1. ferroelectric orthorhombic hafnium(IV) oxide, Al_Hf–Ti_Hf center, charge 0, spin 1/2, about C1 symmetry, nucleus: Hf with 7 O at 2.02 to 2.26 Å, 2.23 Å from the atom with the most spin: hybrid DFT (HSE06) (remark: a lower, rearranged state exists; the electron may be partly the host's own) local spin population from Voronoi analysis -0.007 electrons, d-orbital spin population in the atom's PAW sphere -0.007 electrons
2. monoclinic zirconium(IV) oxide (#14), N_O–Ti_Zr center, charge +2, spin 1/2, on the O site with 3 Zr at a mean 2.09 Å, about C1 symmetry, nucleus: Zr with 7 O at 2.07 to 2.28 Å, 3.12 Å from the atom with the most spin: r²SCAN on HSE06 geometries local spin population from Voronoi analysis 0.008 electrons